{"compound": "O vacancy with added F near the Al2O3/As-terminated GaAs(001) interface", "system": "1.8 Å deep in a-Al2O3 from interface 1 (top As-terminated (001) surface of GaAs)", "method": "HISS", "remark": "one site in one model; includes a wider rearrangement of the stack; its depth differs with its charge; the same calculation in HSE06 missed its lab check", "+1/-1 trap level above the GaAs valence band edge [eV]": 0.67}